formula	symmetry	system	functional	remark	result	experiment
NaGaSi	P63/mmc	(11-20) surface, 8.2 Å film	HSE06	-	EA 3.51 eV	-
La2PtZn3Ga4	P-4m2	neutral Ga interstitial, 30-atom cell	r²SCAN	-	largest displacement of a host atom 1.199 Å	-
SrPb2Te3(11-20) surface	P-3m1	9.2 Å film	sX-LDA	doubtful: it includes the strain energy of another functional's geometry	surface energy per unit area 0.46 J/m^2	-
Mg3Y3Pd2Au	-	(10-10) film, about 13 Å thick (on the ordered crystal's own axes)	PBEsol	-	density of electronic states g(E) within roughly 0.2 eV on either side of the Fermi level 0.882 states/eV per atom	-
M-GdTaO4(110) surface	-	14.4 Å film	PBEsol	-	net magnetic moment μ 1.17 μ_B/atom	-
La2GaAl5	Amm2	Si-on-Ga substitution, 1 in 4	AM05	doubtful: it includes the strain energy of another functional's geometry	substitution energy -0.08 eV	-
LaCeCoNiN	Imma	-	PBEsol	-	volume 17.6 Å³ per atom	-
wurtzite ZnO	P6_3mc	Te-on-Zn substitution, 12.5% Te	HSE06	doubtful	computed largest spacing between adjacent energy levels near the Fermi level 1.704 eV	undoped ZnO (wurtzite, P63mc): band gap 3.37 eV (bulk)